First-principles data

According to detailed balance with unit sticking on rev-vdW-DF2, atomic Cl adsorbed on Si-terminated TiSi(210) (axes b < c < a) (remark: this method missed its lab check on binding energies) has a log10 k_des(200 °C) in s⁻¹ of -25.4, a log10 k_des(300 °C) in s⁻¹ of -18.5 and a log10 k_des(400 °C) in s⁻¹ of -13.7.

According to detailed balance with unit sticking on r2SCAN+rVV10//rev-vdW-DF2, ZnF2 adsorbed on Rh(111) (remark: the same calculation in rev-vdW-DF2 missed its lab check on binding energies; some starts fell apart, so it may be short-lived; the slab's lower magnetic state isn't used) has a log10 k_des(200 °C) in s⁻¹ of -2.8, a log10 k_des(300 °C) in s⁻¹ of 0.2 and a log10 k_des(400 °C) in s⁻¹ of 2.3.

According to detailed balance with unit sticking on RPBE//rev-vdW-DF2, CH3NCH2 adsorbed on Si-terminated C54-TiSi2(111) (remark: the same calculation in rev-vdW-DF2 missed its lab check on binding energies) has a log10 k_des(200 °C) in s⁻¹ of 10.8, a log10 k_des(300 °C) in s⁻¹ of 12.0 and a log10 k_des(400 °C) in s⁻¹ of 12.9.

According to detailed balance with unit sticking on RPBE//rev-vdW-DF2, NO on the Si-terminated (111) surface of CoSi₂ (remark: the same calculation in rev-vdW-DF2 missed its lab check on binding energies) has a log10 k_des(200 °C) in s⁻¹ of 6.6, a log10 k_des(300 °C) in s⁻¹ of 8.4 and a log10 k_des(400 °C) in s⁻¹ of 9.7.